rev-vdW-DF2 predicts that AlCl3 on Al/Ni-terminated NiAl(110) in the presence of preadsorbed CO (8.5 × 10¹⁴ cm⁻²) (0.94 nm² cell) has a shortest interfacial Cl–Al bond, adsorbate Cl to surface Al of 2.65 angstrom and a d_max(Al-Cl) within the adsorbate of 2.19 angstrom.